Cu₂PtCo₂ (Immm), (110) surface, 6.3 Å film
functional: DFT-HSE06
calculated band gap: 0.00 eV

RuNb₃Ta₂ (Cmmm)
functional: DFT-r2SCAN
calculated band gap: 0.00 eV